First-principles data

r²SCAN run on MoPd4Pt5 in P4/mmm finished: volume = 15.1 Å³/atom